{"formula": "initially adsorbate-free Cu(111) slab with O added at an areal density of 4.6 nm⁻²", "case": "recoil ejection of CuO from the surface, CuO kicked as a unit along the outward surface normal, shared ligands included, bound by 9 Cu-Cu and 2 O-Cu bonds, Cu 1.10 Å below the topmost atom, 0.66 nm² supercell, T = 0 K, one 7.869 eV recoil trajectory", "xc": "r2SCAN molecular dynamics", "attractive force drawing CuO back to the surface after 128.42 fs [eV/Å]": 1.89, "attractive force drawing CuO back to the surface after 180.31 fs [eV/Å]": 0.42}